Simulation summary

crystal & space group & method & E_f [eV/atom] \\
\hline
Ag1 I6 In1 Na1 Y1 & R3 & DFT-HSE06 & -1.16 \\